Calculated properties

adsorbed OCHNCO on Cu(111) / detailed balance with unit sticking on optB88-vdW//rev-vdW-DF2 (remark: the same calculation in rev-vdW-DF2 missed its lab check on binding energies) / base-10 logarithm of the desorption rate constant in s⁻¹ at 200 °C: 8.9 / base-10 logarithm of the desorption rate constant in s⁻¹ at 300 °C: 10.5 / base-10 logarithm of the desorption rate constant in s⁻¹ at 400 °C: 11.5
gaseous ScH(NHMe)2, name: hydridobis(methylamido)scandium / PBE0-D3(BJ)//ωB97X-D3(BJ) (remark: not checked against measurements) / vertical ionisation energy (VIE): 8.14 eV / ionization energy (adiabatic, cation rearranged): 6.45 eV / adiabatic electron affinity EA_ad: 0.30 eV / vertical electron detachment energy of the anion: 0.62 eV